Calculated properties

We ran binary-encounter-Bethe (BEB) theory on Hartree-Fock orbitals with an ωB97M-V threshold on gaseous LaCl3(CO) (name: carbonyltrichlorolanthanum) (remark: not checked against measurements) and found that its total electron-impact ionization cross section at 12 eV is 0.323 Å², its total electron-impact ionization cross section at 15 eV is 2.75 Å², its total electron-impact ionization cross section at 20 eV is 6.68 Å², its total electron-impact ionization cross section at 30 eV is 11.8 Å², its total electron-impact ionization cross section at 50 eV is 16.0 Å² and its total electron-impact ionization cross section at 70 eV is 16.9 Å².

When gaseous Si(tBu)Cl3 (name: (tert-butyl)trichlorosilane) is calculated with binary-encounter-Bethe (BEB) theory on G0W0 levels//ωB97X-D3(BJ) (remark: not checked against measurements), the total electron-impact ionization cross section at 12 eV is 0.179 Å², the total electron-impact ionization cross section at 15 eV is 2.65 Å², the total electron-impact ionization cross section at 20 eV is 8.49 Å², the total electron-impact ionization cross section at 30 eV is 16.7 Å², the total electron-impact ionization cross section at 50 eV is 23.2 Å² and the total electron-impact ionization cross section at 70 eV is 24.3 Å².

We ran binary-encounter-Bethe (BEB) theory on G0W0 levels//ωB97X-D3(BJ) on gaseous ScCl3(thf) (name: trichloro(tetrahydrofuran)scandium) (remark: not checked against measurements) and found that its total electron-impact ionization cross section at 12 eV is 0.454 Å², its total electron-impact ionization cross section at 15 eV is 3.72 Å², its total electron-impact ionization cross section at 20 eV is 9.51 Å², its total electron-impact ionization cross section at 30 eV is 17.7 Å², its total electron-impact ionization cross section at 50 eV is 24.4 Å² and its total electron-impact ionization cross section at 70 eV is 25.7 Å².

When gaseous SbO2Br (name: bromodioxoantimony) is calculated with binary-encounter-Bethe (BEB) theory on G0W0 levels//ωB97X-D3(BJ) (remark: not checked against measurements), the total electron-impact ionization cross section at 12 eV is 0.0922 Å², the total electron-impact ionization cross section at 15 eV is 1.43 Å², the total electron-impact ionization cross section at 20 eV is 3.94 Å², the total electron-impact ionization cross section at 30 eV is 7.31 Å², the total electron-impact ionization cross section at 50 eV is 10.2 Å² and the total electron-impact ionization cross section at 70 eV is 10.8 Å².